Calculated properties

Compound; Case; Method; Remark; Result
an O vacancy with added N near the interface of amorphous HfO2 on amorphous InGa3Zn2O8; 2.5 Å into the amorphous InGa3Zn2O8 from interface 1; HISS; "one site in one model; a metastable level in HSE06; the glass itself may hold the carrier; includes a wider rearrangement of the stack; its depth differs with its charge; the same calculation in HSE06 missed its lab check"; (+4/+3) charge transition level above the VBM of amorphous InGa₃Zn₂O₈ 2.96 eV
oxygen vacancy near the a-Al₂O₃/a-InGa₃Zn₂O₈ interface; site in the amorphous InGa₃Zn₂O₈ film, 2.8 Å off interface 2, bonds to 3 gallium and 1 zinc; r²SCAN; "one site in one model; a metastable level in HSE06; the glass itself may hold the carrier; the same calculation in HSE06 missed its lab check"; (+1/0) charge transition level above the VBM of amorphous InGa₃Zn₂O₈ 1.61 eV